## cubic C1 Co6 In2 N1 (Fm3̄m)
r2SCAN results
E_f: 0.01 eV atom⁻¹

## ZrTiGe2 (P2/m)
r2SCAN+SOC results
E_f: -0.56 eV atom⁻¹